PBEsol run on indium bismuth antimonide (In2BiSb) in P2_1/m, monoclinic, (100) in-plane biaxial strain of -0.75% (remark: doubtful) finished: near-Fermi-level density of states (DOS, window half-width ≈ 0.2 eV) = 0.278 states/eV per atom, E_strain = 0.556 meV atom⁻¹
HISS run on titanium carbide (Ti6C) in P-31m, trigonal finished: near-Fermi-level density of states (DOS, window half-width ≈ 0.2 eV) = 0.245 states/eV per atom, isotropic shear modulus μ (Hill approximation) = 105.2 GPa, E_Hill = 257.1 GPa, second-order elastic constant C11 = 296.4 GPa, second-order elastic constant C12 = 89.55 GPa, second-order elastic constant C13 = 72.03 GPa
mBEEF run on hafnium nitride (Hf5N4) in I4/m, tetragonal (remark: doubtful: the k-mesh, or the interpolation on it, may be too coarse) finished: near-Fermi-level density of states (DOS, window half-width ≈ 0.2 eV) = 0.411 states/eV per atom
HLE17 run on Au3Ag4Si in P4/mmm, at 9 GPa finished: near-Fermi-level density of states (DOS, window half-width ≈ 0.2 eV) = 0.259 states/eV per atom
r²SCAN+D3(BJ) run on 1T-vanadium(IV) selenide, under 0.5 GPa finished: near-Fermi-level density of states (DOS, window half-width ≈ 0.2 eV) = 0.516 states/eV per atom, Fermi velocity averaged over the Fermi surface = 1.766 10⁵ m/s, spin polarization near the Fermi level = 83.21 %, largest single-site spin moment (m_max) = 1.313 μB
LDA run on Y5ScAl2O2 in Amm2 finished: near-Fermi-level density of states (DOS, window half-width ≈ 0.2 eV) = 0.736 states/eV per atom
HSE06 run on Ru-Co compound Ru5Co3 in Im-3m, cubic finished: near-Fermi-level density of states (DOS, window half-width ≈ 0.2 eV) = 0.617 states/eV per atom, spin polarization near the Fermi level = -32.01 %, largest single-site spin moment (m_max) = 2.388 μB
r²SCAN+SOC run on La2Co4GeSb3 in P-4m2, tetragonal finished: near-Fermi-level density of states (DOS, window half-width ≈ 0.2 eV) = 0.681 states/eV per atom, largest single-site spin moment (m_max) = 1.152 μB, largest magnitude of the atomic orbital moment μ_L = 0.075 μB
mBEEF run on Ga-Sn-Bi compound GaSnBi in I4mm, tetragonal, (100) in-plane biaxial strain of -1% finished: near-Fermi-level density of states (DOS, window half-width ≈ 0.2 eV) = 0.493 states/eV per atom, Fermi velocity averaged over the Fermi surface = 11.17 10⁵ m/s
TPSS run on Mo-Pt compound MoPt4 in I4/m, tetragonal finished: near-Fermi-level density of states (DOS, window half-width ≈ 0.2 eV) = 0.915 states/eV per atom
v2-sregTM run on Lu-Mg-La compound LuMg2La in Fm-3m, cubic finished: near-Fermi-level density of states (DOS, window half-width ≈ 0.2 eV) = 1.036 states/eV per atom, Fermi velocity averaged over the Fermi surface = 3.215 10⁵ m/s
PBEsol run on Pt-Cd compound PtCd4 in Ccce, orthorhombic finished: near-Fermi-level density of states (DOS, window half-width ≈ 0.2 eV) = 0.408 states/eV per atom
HSE06+D3(BJ) run on 1T-silicon ditelluride, +3% strain along the [11-20] axis, no transverse cell relaxation (remark: doubtful: the k-mesh, or the interpolation on it, may be too coarse) finished: near-Fermi-level density of states (DOS, window half-width ≈ 0.2 eV) = 0.331 states/eV per atom, Fermi velocity averaged over the Fermi surface = 4.723 10⁵ m/s
r2SCAN run on Al-Mo-Cu compound Al3Mo2Cu in P4/mmm, tetragonal finished: near-Fermi-level density of states (DOS, window half-width ≈ 0.2 eV) = 0.492 states/eV per atom, isotropic shear modulus μ (Hill approximation) = 60.10 GPa, E_Hill = 158.9 GPa, second-order elastic constant C11 = 189.2 GPa, second-order elastic constant C12 = 140.4 GPa, second-order elastic constant C13 = 96.59 GPa
LDA run on Hf3SSe2Te3 in P3m1, trigonal finished: near-Fermi-level density of states (DOS, window half-width ≈ 0.2 eV) = 0.222 states/eV per atom
r2SCAN run on BaNi2Ga in P63/mmc finished: near-Fermi-level density of states (DOS, window half-width ≈ 0.2 eV) = 0.536 states/eV per atom
MS-PBEl run on Zr-Sc-Cu compound ZrScCu in P4/nmm, tetragonal finished: near-Fermi-level density of states (DOS, window half-width ≈ 0.2 eV) = 1.123 states/eV per atom
AM05 run on Cu2Te2Se in C2/m, on the lattice of Ag2Te2Se finished: near-Fermi-level density of states (DOS, window half-width ≈ 0.2 eV) = 0.704 states/eV per atom
PBEsol run on ordered Ta0.5Nb0.5Mo4 in P4/m, tetragonal, (100) in-plane biaxial strain of +1% finished: near-Fermi-level density of states (DOS, window half-width ≈ 0.2 eV) = 0.510 states/eV per atom, E_strain = 3.857 meV atom⁻¹, average in-plane normal stress (+ tensile, − compressive) = 4.131 GPa
TM run on Rh-Co-Ag-Cu compound RhCo3Ag3Cu in P-4m2, tetragonal, (110) in-plane biaxial strain of -2.25% finished: near-Fermi-level density of states (DOS, window half-width ≈ 0.2 eV) = 0.866 states/eV per atom, spin polarization near the Fermi level = -64.80 %, largest single-site spin moment (m_max) = 1.901 μB
PBEsol+SOC run on hexagonal diterbium trioxide finished: near-Fermi-level density of states (DOS, window half-width ≈ 0.2 eV) = 2.619 states/eV per atom, largest single-site spin moment (m_max) = 5.750 μB, largest magnitude of the atomic orbital moment μ_L = 1.614 μB
LDA run on Fe-Co-Pt-Ni compound FeCoPtNi in Pmmm, orthorhombic finished: near-Fermi-level density of states (DOS, window half-width ≈ 0.2 eV) = 0.820 states/eV per atom, Fermi velocity averaged over the Fermi surface = 3.421 10⁵ m/s, spin polarization near the Fermi level = -32.12 %, largest single-site spin moment (m_max) = 2.739 μB
HSE06 run on purple plague (AuAl2) in Fm-3m, -1% biaxial strain in the (111) plane finished: near-Fermi-level density of states (DOS, window half-width ≈ 0.2 eV) = 0.258 states/eV per atom, Fermi velocity averaged over the Fermi surface = 12.64 10⁵ m/s
r2SCAN run on Hf-Nb-Zn compound HfNbZn6 in P4/mmm, tetragonal finished: near-Fermi-level density of states (DOS, window half-width ≈ 0.2 eV) = 0.460 states/eV per atom
PBEsol run on niobium vanadium silicide (Nb2V2Si3) in C2/m, monoclinic finished: near-Fermi-level density of states (DOS, window half-width ≈ 0.2 eV) = 0.648 states/eV per atom, isotropic shear modulus μ (Hill approximation) = 79.39 GPa, E_Hill = 209.2 GPa, Poisson's ratio ν_H in the Hill approximation = 0.317, polycrystalline longitudinal sound velocity = 6.931 km/s, transverse elastic wave velocity in the polycrystal = 3.585 km/s
PBEsol run on Au-Pd compound AuPd3 in Cmmm, orthorhombic finished: near-Fermi-level density of states (DOS, window half-width ≈ 0.2 eV) = 1.491 states/eV per atom, Fermi velocity averaged over the Fermi surface = 2.757 10⁵ m/s, isotropic shear modulus μ (Hill approximation) = 48.86 GPa, E_Hill = 135.3 GPa, Poisson's ratio ν_H in the Hill approximation = 0.385, polycrystalline longitudinal sound velocity = 4.301 km/s
rMS-RPBEl run on Re-Ni compound ReNi4 in I4/m, tetragonal finished: near-Fermi-level density of states (DOS, window half-width ≈ 0.2 eV) = 0.644 states/eV per atom
PBEsol run on Zr2RuPt3Si4 in P-4m2, at 20 GPa finished: near-Fermi-level density of states (DOS, window half-width ≈ 0.2 eV) = 0.323 states/eV per atom
SG4 run on Ta2Zn in Fmmm finished: near-Fermi-level density of states (DOS, window half-width ≈ 0.2 eV) = 0.782 states/eV per atom, Fermi velocity averaged over the Fermi surface = 4.477 10⁵ m/s
PBEsol run on zirconium niobium titanium silicide (ZrNbTi2Si4) in Pmmm, orthorhombic finished: near-Fermi-level density of states (DOS, window half-width ≈ 0.2 eV) = 0.558 states/eV per atom
mBEEF run on Ca-Pd-Ag-Ga compound Ca2Pd3AgGa4 in P-4m2, tetragonal, (001) in-plane biaxial strain of +0.5% finished: near-Fermi-level density of states (DOS, window half-width ≈ 0.2 eV) = 0.509 states/eV per atom
PBEsol run on InAlPSb in P21/m, -1% biaxial strain in the (001) plane finished: near-Fermi-level density of states (DOS, window half-width ≈ 0.2 eV) = 0.289 states/eV per atom, E_strain = 1.547 meV atom⁻¹, average in-plane normal stress (+ tensile, − compressive) = -1.185 GPa